crystal  space group  method  RPA formation energy minus that of the density functional [eV atom⁻¹]
zinc-blende CuCl  F-43m  derived from VASP (r2SCAN) and from the RPA on formation and cohesion (on r2SCAN's orbitals)  -0.08